{"formula": "CaPdIrO6", "sg": "P-31c", "xc": "r²SCAN", "rms displacement of Ca along c at 298 K [Å]": 0.078, "rms vibrational amplitude of calcium in a direction perpendicular to c at 298 K [Å]": 0.088, "rms displacement of Pd along c at 298 K [Å]": 0.077, "rms vibrational amplitude of palladium in a direction perpendicular to c at 298 K [Å]": 0.058, "rms displacement of Ir along c at 298 K [Å]": 0.079, "rms vibrational amplitude of iridium in a direction perpendicular to c at 298 K [Å]": 0.058}
{"formula": "InAl2N3", "sg": "Cc, No. 9", "xc": "r²SCAN", "root-mean-square displacement of indium atoms along a at 298 K [Å]": 0.063, "u_rms(In) along b at 298 K [Å]": 0.062, "rms displacement of In along c at 298 K [Å]": 0.064, "root-mean-square displacement of aluminum atoms along a at 298 K [Å]": 0.059, "u_rms(Al) along b at 298 K [Å]": 0.058, "rms displacement of Al along c at 298 K [Å]": 0.060}
{"formula": "cadmium metavanadate", "sg": "C2/m, No. 12", "xc": "r²SCAN", "root-mean-square displacement of cadmium atoms along a at 298 K [Å]": 0.109, "u_rms(Cd) along b at 298 K [Å]": 0.084, "rms displacement of Cd along c at 298 K [Å]": 0.094, "root-mean-square displacement of vanadium atoms along a at 298 K [Å]": 0.100, "u_rms(V) along b at 298 K [Å]": 0.069, "rms displacement of V along c at 298 K [Å]": 0.075}
{"formula": "YCu2Si2", "sg": "I4/mmm, No. 139", "xc": "r²SCAN", "rms displacement of Y along c at 298 K [Å]": 0.077, "rms vibrational amplitude of yttrium in a direction perpendicular to c at 298 K [Å]": 0.066, "rms displacement of Cu along c at 298 K [Å]": 0.078, "rms vibrational amplitude of copper in a direction perpendicular to c at 298 K [Å]": 0.083, "rms displacement of Si along c at 298 K [Å]": 0.070, "rms vibrational amplitude of silicon in a direction perpendicular to c at 298 K [Å]": 0.073}
{"formula": "SrCa5O6", "sg": "C2/m, No. 12", "xc": "r²SCAN", "root-mean-square displacement of oxygen atoms along a at 298 K [Å]": 0.079, "u_rms(O) along b at 298 K [Å]": 0.079, "rms displacement of O along c at 298 K [Å]": 0.079}
{"formula": "barium iron niobate", "sg": "P63/mmc, No. 194", "xc": "r2SCAN+U", "rms displacement of O along c at 298 K [Å]": 0.085, "rms vibrational amplitude of oxygen in a direction perpendicular to c at 298 K [Å]": 0.087}
{"formula": "thorium diselenide", "sg": "Pnma, No. 62", "xc": "r2SCAN+rVV10", "root-mean-square displacement of thorium atoms along a at 298 K [Å]": 0.086, "u_rms(Th) along b at 298 K [Å]": 0.087, "rms displacement of Th along c at 298 K [Å]": 0.090, "root-mean-square displacement of selenium atoms along a at 298 K [Å]": 0.088, "u_rms(Se) along b at 298 K [Å]": 0.096, "rms displacement of Se along c at 298 K [Å]": 0.088}
{"formula": "CuInSiS4", "sg": "I-4, No. 82", "xc": "r²SCAN", "rms displacement of S along c at 298 K [Å]": 0.110, "rms vibrational amplitude of sulfur in a direction perpendicular to c at 298 K [Å]": 0.102}